diamond cubic elemental silicon (space group Fd-3m), complex formed by a substitutional Au dopant and interstitial H (Au_{Si}–H_{i}), charge +1, spin 1/2, about C1 symmetry, nucleus: Si with 4 Si at 2.36 to 2.37 Å, 3.8 Å from the atom with the most spin by PBEsol on HSE06 geometries (remark: the isotropic part lacks core polarization) => ²⁹Si Fermi contact term -11.8 MHz, b(²⁹Si) (A∥ = a + 2b) -3.41 MHz